Simulation summary

aqueous [Ti(C10H14N2O8)(H2O)2]²⁺ ion, dodecahedral, singlet, ligand bound by 2 amine N and 4 carboxyl O, protonated at carboxyl O ×2; ligand, in any protonation state: ethylenediaminetetraacetate
functional: B3LYP-D4/C-PCM with no outer waters
shortest bond length from Ti to the ligand's carboxyl O: 1.906 Å
longest bond length from Ti to the ligand's carboxyl O: 2.117 Å
shortest bond length from Ti to the ligand's amine N: 2.364 Å
longest bond length from Ti to the ligand's amine N: 2.399 Å
shortest bond length from Ti to water: 2.192 Å
longest bond length from Ti to water: 2.247 Å

Mg-Ta co-doped m-Hf0.5Zr0.5O2 (P21/c), 6.25 cat% Mg and 12.5 cat% Ta, fully relaxed Hf13Zr13Ta4Mg2O64 supercell, one special quasi-random structure
functional: HSE06 on r2SCAN+rVV10 geometries
remark: not checked against measurements
energy relative to the polar Pca21 phase: -77.0 meV per formula unit

initially bare TiN(100), after adsorbing 5.6 S per nm², reaction 1/2 S2(g) → S(surface), 0.71 nm² cell
functional: rev-vdW-DF2//r2SCAN+rVV10
remark: not checked against measurements; a rebuilt layer, which a real surface needn't reach
mean reaction energy (from zero up to this coverage): -1.30 eV
mean reaction energy (from 2.8 per nm² up to this coverage): -1.26 eV

Ca- and Mo-codoped o-HfO2 (Pca2₁), Ca at 3.12% and Mo at 3.12% of the cation sublattice, fully relaxed Hf30CaMoO64 supercell, one special quasi-random structure
functional: PBEsol
mean static permittivity (at fixed strain): 23.7
static permittivity along the long axis a (at fixed strain): 21.2
static permittivity along b (at fixed strain): 25.8
static permittivity along the polar axis c (at fixed strain): 24.0

2H-MoTe2 (P63/mmc) with N on 1% of the Te sites (2.6×10²⁰ cm⁻³), bulk layered crystal, periodic array of neutral dopants, at the undoped r2SCAN+rVV10 lattice, no spin-orbit coupling
functional: TASK on r2SCAN+rVV10 geometries
remark: not checked against measurements
calculated band gap of the undoped host: 1.086 eV

aluminum nitride, Ga_Al-V_Al pair, charge 0, spin 3/2, about Cs symmetry, nucleus: N with 3 Al at 1.86 to 1.88 Å, with the most spin, mean of 2 alike
functional: r2SCAN on HSE06 geometries
remark: in a test radical the isotropic part was over 25% off the all-electron value
isotropic ¹⁴N hyperfine coupling a: 16.5 MHz
axial ¹⁴N hyperfine coupling b (A∥ = a + 2b): 10.6 MHz

H-decorated V_Ga near the Al2SiO5/GaN(0001) interface, in the GaN, 3.5 Å away from interface 1 with Al2SiO5, gallium face (0001)
functional: r2SCAN
remark: one site in one model; the defect moves or rebonds away from this site; includes a wider rearrangement of the stack; not checked against measurements
binding energy (positive if bound) relative to interstitial H 5.1 Å into the GaN (Fermi level at mid-gap of GaN): 3.25 eV

(0001) surface of β-Si3N4 with NH2 and NH coverages of 6.0 and 6.0 nm⁻², O atom (in a molecule with no bond to the surface; bonded to C; accepting an H bond from N, accepting an H bond from O) of intact adsorbed 2,2,6,6-tetramethyl-3,5-heptanedione (enol), θ = 0.67 nm⁻²
functional: r2SCAN ΔSCF on r2SCAN+rVV10 geometries
remark: not checked against measurements; less sure, as electrons probably drifted into a level that the hole pulls down
core-level O 1s binding-energy shift (relative to O bonded to C in gaseous Hthd): -0.67 eV
final-state (screening) part of the O 1s shift (relative to O bonded to C in gaseous Hthd): -0.80 eV